We ran r2SCAN+rVV10 on the reaction SiF4(g) → SiF3* + F* (dissociative adsorption) at the two atoms of one dimer (bare Si and bare Si) on otherwise Cl-covered Si(001)-2×1 (2.36 nm² cell) (remark: not checked against measurements) and found that its adsorption energy before reaction (negative if bound) is -0.33 eV and its reaction energy (from the separated reactants to the product) is -1.82 eV.
When the reaction O-H* + BCl3 → O-BCl2* + HCl (first ligand exchange) on α-cristobalite SiO2(101) with 4.9 single silanols per nm² (1.63 nm² cell) is calculated with ωB97M-V//r2SCAN+rVV10 (remark: not checked against measurements), the adsorption energy before reaction (negative if bound) is -0.71 eV and the reaction energy (from the separated reactants to the separated products, at the best site found) is -0.73 eV.